optB86b-vdW on r2SCAN geometries predicts that Na on Co's site in CoSi2 in Fm-3m (remark: not checked against measurements) has a solution energy (against bulk Na and bulk Co) of 4.89 eV.
r²SCAN predicts that a Mo_W center in WSi2 (tungsten disilicide) in I4/mmm (remark: not checked against measurements; may not be converged with the cell's size) has a solution energy (against bulk Mo and bulk W) of -0.49 eV.
r2SCAN on r2SCAN+rVV10 geometries gives one HF molecule in hybrid organosilica glass (SiCOH) with CH2 substituted for one in four bridging oxygens (simulation cell Si32C16O48H32) (most favorable site in one cell, center to nearest glass atom 2.44 Å before insertion, shortest contact after insertion 1.72 Å for H–O) (remark: not checked against measurements; the glass is a bond-switching model) a solution energy (from the free gas, negative if bound) of -0.47 eV.
r2SCAN+rVV10 on r2SCAN geometries gives interstitial La in amorphous SiOCN containing 11% H (q = +1, midgap Fermi level, mean over the most stable site in each supercell) (remark: not checked against measurements; the glass is a bond-switching model) a solution energy (against bulk La) of -2.57 eV and a solution energy (against a free La atom) of -6.78 eV.
RPBE on r2SCAN geometries gives a Cu_Ti center in Ti (titanium) in P6_3/mmc (remark: not checked against measurements) a solution energy (against bulk Cu) of 0.14 eV.
DD-PBE0 on r2SCAN geometries predicts that Ca_i in amorphous Si4O5N2 (q = +1, midgap Fermi level, mean over the most stable site in each supercell) (remark: not checked against measurements; a learned potential made the glass) has a solution energy (against a free Ca atom) of -3.55 eV.
r2SCAN+rVV10 on rescaled r2SCAN geometries predicts that interstitial Br in Mo in Im-3m (most stable site, Br taken from Br2 gas) (remark: not checked against measurements; the small cell strains the interstitial, raising its energy) has a solution energy (without zero-point energy) of 8.55 eV and a solution energy (with zero-point energy from r2SCAN) of 8.59 eV.
optB86b-vdW on r2SCAN geometries gives an In_Al center in Al3Sc (scandium trialuminide) in Pm-3m (chemical potentials bounded by the elemental phases or spontaneous vacancy formation, competing compounds not considered) (remark: not checked against measurements) a solution energy (Al-rich, In from bulk In) of 0.49 eV and a solution energy (Sc-rich, In from bulk In) of -0.15 eV.
r2SCAN+rVV10 predicts that one CH4 molecule in amorphous SiO2 with one OH group per six Si atoms (Si36O75H6 model) (most favorable site in one cell, center to nearest glass atom 3 Å before insertion, shortest contact after insertion 2.53 Å for H–O) (remark: not checked against measurements; the glass is a bond-switching model) has a solution energy (from the free gas, negative if bound) of -0.29 eV and a zero-point correction to the solution energy of 0.06 eV.
PBEsol on rescaled r2SCAN geometries gives Cl trapped at a vacancy of Al in CoAl in Pm-3m (Cl next to 8 Co and 1 Al, including the vacancy's formation, Cl taken from HCl with release of H2, removed Al referred to the pure element) (remark: not checked against measurements; run without spin, though r2SCAN would give the crystal moments) a solution energy (without zero-point energy) of 5.46 eV and a solution energy (with zero-point energy from r2SCAN) of 5.46 eV.
PBEsol on r2SCAN geometries gives Ir_i in amorphous HfSiO4 (q = +1, midgap Fermi level, mean over the most stable site in each supercell) (remark: not checked against measurements; a learned potential made the glass) a solution energy (against bulk Ir) of 3.61 eV and a solution energy (against a free Ir atom) of -4.76 eV.
PBEsol on rescaled r2SCAN geometries gives interstitial Cl in Pt in Fm-3m (most stable site, Cl next to 4 Pt, Cl taken from HCl with release of H2) (remark: not checked against measurements; run without spin, though r2SCAN would give the crystal moments; the small cell strains the interstitial, raising its energy) a solution energy (without zero-point energy) of 6.36 eV and a solution energy (with zero-point energy from r2SCAN) of 6.39 eV.
RPBE on rescaled r2SCAN geometries gives a S_i center in RuSi (ruthenium monosilicide) in Pm-3m (lowest-energy site, S coordinated by 2 Si and 4 Ru, relative to gas-phase S2) (remark: not checked against measurements; the small cell strains the interstitial, raising its energy) a solution energy (without zero-point energy) of 5.80 eV and a solution energy (with zero-point energy from r2SCAN) of 5.85 eV.
r2SCAN on r2SCAN+rVV10 geometries predicts that one Ar atom in hydrogenated amorphous silicon carbon nitride (SiCN:H) with 39 at.% H (model composition Si36N22C28H54) (most favorable site in one cell, center to nearest glass atom 2.74 Å before insertion, shortest contact after insertion 2.75 Å for Ar–H) (remark: not checked against measurements; the glass is a bond-switching model) has a solution energy (from the free gas, negative if bound) of -0.04 eV.
DD-PBE0 on r2SCAN geometries gives Ru_i in amorphous Si3N4 (charge state 0, averaged over the lowest-energy site in each cell) (remark: not checked against measurements; a learned potential made the glass; the guest binds to a flaw of the glass in some cells) a solution energy (against a free Ru atom) of -3.53 eV.
r²SCAN predicts that a Mo_W center in W2C (tungsten semicarbide) in P-31m (chemical potentials bounded by the elemental phases or spontaneous vacancy formation, competing compounds not considered) (remark: not checked against measurements) has a solution energy (W-rich, Mo from bulk Mo) of -0.24 eV and a solution energy (C-rich, Mo from bulk Mo) of -0.28 eV.